r2SCAN+rVV10 predicts that trigonal Cl6 Li1 Rb2 Sb1 (P3̄m1, no. 164) has a net magnetic moment of 0.00 μB/atom.